Computed values

## Pd2CuIn (I4/mmm), (100) surface, film 8.1 angstroms in thickness
vdW-DF3-opt1 results
remark: doubtful: it includes the strain energy of another functional's geometry
γ_surf: 1.60 J/m^2

## Sc6SiSe5 (C2/m), (010) surface, film 5.7 angstroms in thickness
PBEsol results
WF: 3.14 eV